We ran DFT (PBEsol) on ScPdCu₃Ni (R3m) and found that its near-Fermi-level density of states (DOS, window half-width ≈ 0.4 eV) is 0.470 states/eV per atom, its shear modulus (VRH average) is 72.99 GPa, its modulus of elasticity (Hill average) is 190.3 GPa, its highest Gamma-point phonon wavenumber of the calculated cell is 363.2 1/cm, its mixing energy relative to ScPdNi₄ and ScPdCu₄ in the F4̄3m structure is -12.11 meV per atom and its ν_VRH is 0.304. We ran DFT (PBEsol) on Si₂S₃O (C2) and found that its theoretical energy gap is 3.22 eV. We ran hybrid DFT (HSE06) on YCoGa₂ (Cmcm) and found that its theoretical energy gap is 0.00 eV. We ran hybrid DFT (HSE06) on In₃AlAs₃Sb (Pmm2) and found that its lowest optical phonon frequency at Γ (imaginary shown as negative) is 44.59 1/cm. When GaAlB2Sb4 (Pmm2) (+3% biaxial strain in the (001) plane) is calculated with DFT (r2SCAN), the lowest optical phonon frequency at Γ (imaginary shown as negative) is 72.07 1/cm. We ran DFT (PBEsol) on In₃AlNSb₃ (Cm) and found that its near-Fermi-level density of states (DOS, window half-width ≈ 0.2 eV) is 0.332 states/eV per atom. We ran HSE06+D3(BJ) on TaNbO₂Br₄I₂ (Cm) (+1.6% uniaxial deformation along [001]) and found that its theoretical minimum direct band gap is 1.825 eV. When W₄GeSi₇ (P4mm) is calculated with DFT (PBEsol), the lowest optical phonon frequency at Γ (imaginary shown as negative) is 135.9 1/cm, the 300 K lattice-scattering resistivity in the basal plane is 14.86 uOhm cm, the phonon-limited resistivity along the c axis at 300 K is 9.737 uOhm cm, the λ is 0.099 and the electronic MFP λe (T = 300 K) is 38.15 nm. When BeHgMgTe₃ (Imm2) is calculated with DFT (r2SCAN), the heat of formation is -0.51 eV atom⁻¹. When Ac₂Lu₂Te₅S (Cm) (-1.6% biaxial strain parallel to (010)) is calculated with hybrid DFT (HSE06), the theoretical minimum direct band gap is 1.299 eV, the strain energy per atom is 5.378 meV per atom and the average in-plane stress (tensile positive) is -1.665 GPa. When BaSrCaF₆ (Imm2) is calculated with DFT (PBEsol), the static dielectric constant ε0 is 8.8. When Zn₂GeSeS₃ (Cm) is calculated with hybrid DFT (HSE06), the heat of formation is -0.69 eV atom⁻¹.